Simulation summary

A 2D sheet of monoclinic Cd2SnBr6 [#12] (2-layer-thick film) was studied in HSE06+D3, where its cleavage energy equals 0.1 J m⁻². A (001) film of ScPdGa (about 8 Å thick, with In for the outermost Ga) was studied in DFT (PBEsol), where its average nearest-neighbor distance ⟨dNN⟩ equals 2.598 angstrom, its thickness excluding van der Waals radii equals 6.945 angstrom and its substituent–host nearest-neighbor distance in the film equals 2.723 angstrom. TiVNi2Si4 [I4/mmm] was studied in DFT-LDA, where its N(E) within ~0.4 eV of EF equals 0.651 states/eV per atom. Within PBEsol+DMFT, Mn2CoGe [F-43m] is found to have a largest screened d-shell local moment in the paramagnetic phase of 3.318 μB and a highest instantaneous on-site magnetic moment of the d electrons of 3.522 μB.